Simulation summary

Q: What does RPBE give for a (0001) slab of Zr2Hf2C2O2N (space group R-3m) (slab: large) (remark: relaxed again to a c axis 22% longer than its try's)?
A: The adsorption energy of CO by RPBE is -0.01 eV.

Task: estimate the RPBE result for a (10-11) slab of Ag5La (space group P6/mmm) (remark: relaxed again to a volume 15% larger than its try's).
Answer: adsorption energy of CO by RPBE -0.59 eV

Task: estimate the RPBE result for a (0 0 1) slab of Ni2Te (space group P4/nmm).
Answer: adsorption energy of CO by RPBE -1.18 eV

Q: What does RPBE give for a (0001) slab of Sn2Rh2Mg (space group P-3m1)?
A: The adsorption energy of CO by RPBE is -1.11 eV.

Q: What does RPBE give for a (0 0 1) slab of Ti5N4 (space group I4/m)?
A: The adsorption energy of CO by RPBE is -2.31 eV.

Task: estimate the RPBE result for a (0001) slab of Al2TaTi2C2 (space group R-3m) (slab: large).
Answer: adsorption energy of CO by RPBE -0.65 eV

Task: estimate the RPBE result for Ga3CuNi (space group P3m1) (remark: relaxed again to a volume 8% larger than its try's).
Answer: adsorption energy of CO by RPBE -0.89 eV

Q: What does RPBE give for the (001) surface of PtGa (space group Pnma)?
A: The adsorption energy of CO by RPBE is -0.36 eV.

Q: What does RPBE give for a (0001) slab of Sn4InTe (space group R-3m)?
A: The adsorption energy of CO by RPBE is -0.01 eV, the adsorption energy of COOH by RPBE is 1.30 eV and the adsorption energy of CO less that of COOH by RPBE is -1.31 eV.

Task: estimate the RPBE result for a (0001) slab of Sn2Al4Pd5 (space group P-3m1) (slab: large).
Answer: adsorption energy of CO by RPBE -0.01 eV

Q: What does RPBE give for a (0001) slab of SnInNi3S2 (space group R-3m)?
A: The adsorption energy of CO by RPBE is -0.31 eV.

Q: What does RPBE give for a (1 0 0) slab of PdCuO2 (space group Pmmm)?
A: The adsorption energy of CO by RPBE is -0.37 eV, the adsorption energy of COOH by RPBE is -0.79 eV and the adsorption energy of CO less that of COOH by RPBE is 0.42 eV.